DFT results

formula  symmetry  system  theory  remark  density of states within about 0.2 eV of the Fermi level [states/eV per atom]
HfNbCGa  #186  -  DFT (LDA)  -  0.262
AlTi2  #194  -  DFT (PBEsol)  -  1.127
AlIn2Ir3  #123  -  r2SCAN+SOC  -  0.307
Al5PtTaTi  #123  -  optB88-vdW  -  0.759
SnZn2CuSr  #44  -  r2SCAN+rVV10+SOC  -  0.427
Au5Pt  #12  under 8 GPa pressure  hybrid DFT (HSE06)  -  0.253
Au3Ir  #221  fixed IrPd3 cell  DFT (r2SCAN)  doubtful  0.690
BaCaNb2O6  Fm-3m  at 7.5 GPa  DFT (r2SCAN)  -  0.231